First-principles data

Compound & Space group & Case & Method & Result \\
\hline
CdZn2Se3 & P3m1 & at 3 GPa & HISS & calculated E_g 2.41 eV \\
PtNiGeSi & Pmm2 & at 2.5 GPa & SOGGA & atomic volume 13.3 Å3/atom \\
Mo4WRu3 & P4/mmm & - & DFT-HSE06 & calculated E_g 0.00 eV \\
Al2Ga3InN6 & C222 & - & DFT-r2SCAN & lowest optical phonon frequency at Γ (imaginary shown as negative) 150.4 cm^-1; average κ_L at 300 K 66.47 W m-1 K-1; Tr(κ_L)/3 at 300 K with zero isotopic mass variance 68.65 W m-1 K-1 \\